Computed values

[r2SCAN] near-interface Si vacancy in SiO2/Si0.75Ge0.25(110) with the Si0.75Ge0.25 strained to match Si, in the Si0.75Ge0.25, 0.8 Å away from interface 1, site bonded to 1 oxygen and 3 silicon atoms (remark: one site in one model; shallow levels aren't counted; includes a wider rearrangement of the stack; a charge may be bound only by the small cell): stable charge state at the VBM of Si0.75Ge0.25 = 0.00 e, lowest-energy charge state with the Fermi level at the Si0.75Ge0.25 CBM = -1 e
[HSE06] N on Si's site near the interface of pseudomorphic Si0.75Ge0.25 on Si(001), 7.2 Å on the Si side of interface 1, site bonded to 4 Si atoms (remark: one site in one model; shallow levels aren't counted): stable charge state at the VBM of Si0.75Ge0.25 = 1 e, lowest-energy charge state with the Fermi level at the Si0.75Ge0.25 CBM = -1 e